Within PBEsol, a neutral silicon vacancy (Vac$_{Si}$) (site 3 of 6) in rhombohedral V$_2$Co$_3$NiSi$_6$ (space group R3m, no. 160) (36 atoms/cell) is found to have an electronic density of states near the Fermi level (within about 0.4 eV) of 0.496 states/eV per atom.
Within LDA, Ag4Cu4PO5 (space group P2/c) (middle pair) is found to have an electronic density of states near the Fermi level (within about 0.4 eV) of 0.318 states/eV per atom.
Within PBEsol, tetragonal MnAgAl$_2$ (space group P4/mmm, no. 123) is found to have an electronic density of states near the Fermi level (within about 0.4 eV) of 0.504 states/eV per atom, a spin polarization near E$_F$ of -31.87 % and a largest atomic spin magnetic moment of 1.954 Bohr magnetons.
A neutral barium interstitial (Ba$_{i}$) in trigonal BaGaAl (space group P3m1, no. 156) (54 atoms/cell) was studied in r2SCAN+SOC, where its electronic density of states near the Fermi level (within about 0.4 eV) equals 0.587 states/eV per atom.
Within HSE06, a neutral manganese vacancy (VMn) (6-fold site) in cubic CaMn$_7$O$_{12}$ (40 atoms/cell) (remark: not the ground state) is found to have an electronic density of states near the Fermi level (within about 0.4 eV) of 0.086 states/eV per atom, a spin polarization near E$_F$ of 100 %, a total spin moment m$_s$ of the cell of 47 Bohr magnetons and a largest atomic spin magnetic moment of 3.505 Bohr magnetons.
Within r2SCAN, a silicon-for-gallium substitution (SiGa) (4-fold site) in orthorhombic Ca$_2$TaIr$_4$Ga$_3$ (space group C222, no. 21) (substituted fraction x = 1/9) is found to have an electronic density of states near the Fermi level (within about 0.4 eV) of 0.462 states/eV per atom.
A neutral iridium-on-rhodium antisite (IrRh) in tetragonal BaRhIrSn$_2$ (space group P4/nmm, no. 129) (30 atoms/cell) was studied in HSE06, where its electronic density of states near the Fermi level (within about 0.4 eV) equals 0.519 states/eV per atom.
A copper-for-palladium substitution (CuPd) (next to 8 Pd and 4 W) in tetragonal WPd$_7$ (space group I4/mmm, no. 139) (Cu doping level: 7.14%) was studied in r2SCAN, where its electronic density of states near the Fermi level (within about 0.4 eV) equals 0.791 states/eV per atom.
Within r2SCAN+SOC, tetragonal Mg$_4$PtCu (space group I422, no. 97) is found to have an electronic density of states near the Fermi level (within about 0.4 eV) of 0.378 states/eV per atom.
A cadmium-for-gallium substitution (CdGa) in rhombohedral NiGaF$_6$ (space group R$\bar{3}$, no. 148) (substituted fraction x = 1/4) was studied in optB88-vdW, where its electronic density of states near the Fermi level (within about 0.4 eV) equals 0.223 states/eV per atom, its spin polarization near E$_F$ equals 82.81 %, its total spin moment m$_s$ of the cell equals 3 Bohr magnetons and its largest atomic spin magnetic moment equals 0.759 Bohr magnetons.
Within r2SCAN, a silicon-for-germanium substitution (SiGe) (site 1 of 3) in orthorhombic Y$_2$Ni$_3$TiGe$_4$ (space group C222, no. 21) (substituted fraction x = 1/12) is found to have an electronic density of states near the Fermi level (within about 0.4 eV) of 0.449 states/eV per atom.
rhombohedral In$_4$Bi$_3$SbS$_8$ (space group R$\bar{3}$m, no. 166) was studied in BEEF-vdW, where its electronic density of states near the Fermi level (within about 0.4 eV) equals 0.164 states/eV per atom.
An arsenic-for-aluminum substitution (AsAl) (13-fold site) in cubic Ti$_6$Ir$_7$Al$_{16}$ (space group Fm$\bar{3}$m, no. 225) (substituted fraction x = 1/16) was studied in HSE06, where its electronic density of states near the Fermi level (within about 0.4 eV) equals 0.288 states/eV per atom.
A neutral hafnium vacancy (VHf) in tetragonal HfRu$_2$In (space group P4/mmm, no. 123) (32 atoms/cell) was studied in r2SCAN+D3(BJ)-ATM, where its electronic density of states near the Fermi level (within about 0.4 eV) equals 0.790 states/eV per atom.
A neutral selenium vacancy (VSe) (site 1 of 3) in trigonal TiPtSe$_3$Te (space group P3m1, no. 156) (24 atoms/cell) was studied in rVV10 (remark: doubtful: the average over energy may be far from the value at the Fermi level itself, and can even change the other way), where its electronic density of states near the Fermi level (within about 0.4 eV) equals 0.597 states/eV per atom.
A neutral zinc-on-copper antisite (ZnCu) (site 1 of 2) in tetragonal PtCu$_6$Zn (space group P4/mmm, no. 123) (32 atoms/cell) was studied in PBEsol, where its electronic density of states near the Fermi level (within about 0.4 eV) equals 0.287 states/eV per atom.
D022 titanium trialuminide (space group I4/mmm, no. 139) was studied in PBEsol, where its electronic density of states near the Fermi level (within about 0.4 eV) equals 0.449 states/eV per atom.
Within HSEsol, Li substituting for Pd in Ti2Pd2Ni2InAl (space group P-4m2) (1 in 8) is found to have an electronic density of states near the Fermi level (within about 0.4 eV) of 0.518 states/eV per atom.
Within TM, a neutral In-on-Pt antisite in PtPd2In (space group P4/mmm) (32-atom cell) is found to have an electronic density of states near the Fermi level (within about 0.4 eV) of 0.635 states/eV per atom.
Within r2SCAN, a neutral cobalt vacancy (VCo) in cubic cobalt disulphide (space group Pa$\bar{3}$, no. 205) (24 atoms/cell) is found to have an electronic density of states near the Fermi level (within about 0.4 eV) of 0.303 states/eV per atom, a spin polarization near E$_F$ of 98.72 %, a total spin moment m$_s$ of the cell of 5.001 Bohr magnetons and a largest atomic spin magnetic moment of 0.850 Bohr magnetons.
A gallium-for-hafnium substitution (GaHf) in 1T-hafnium(IV) telluride (space group P$\bar{3}$m1, no. 164) (substituted fraction x = 1/9) was studied in rVV10, where its electronic density of states near the Fermi level (within about 0.4 eV) equals 0.322 states/eV per atom.
Within PBEsol, Ga substituting for Cr in L12 CrPt3 (space group Pm-3m) (1 in 8) is found to have an electronic density of states near the Fermi level (within about 0.4 eV) of 1.056 states/eV per atom, a spin polarization near E$_F$ of 57.35 %, a total spin moment m$_s$ of the cell of 18.39 Bohr magnetons and a largest atomic spin magnetic moment of 2.723 Bohr magnetons.
orthorhombic Ga$_5$NAs$_4$ (space group Imm2, no. 44) was studied in HISS, where its electronic density of states near the Fermi level (within about 0.4 eV) equals 0.005 states/eV per atom.
Within optB88-vdW, trigonal ScHfN (space group P3m1, no. 156) is found to have an electronic density of states near the Fermi level (within about 0.4 eV) of 0.723 states/eV per atom.